DFT results

Compound & Case & Theory & Remark & NQCC C_Q for ¹⁷O [MHz] \\
\hline
amorphous InGaZnO4 & O atom (bonded to 1 In and 2 Zn; 3.53 Å from the defect) at interstitial H (charge +1; as a hydroxyl; nearest metals Ga at 2.5 Å, Zn at 2.5 Å, Zn at 2.5 Å, Zn at 2.6 Å and Ga at 3.0 Å) & LAK on r²SCAN geometries & such values missed their lab check; a learned potential made the glass & 2.99 \\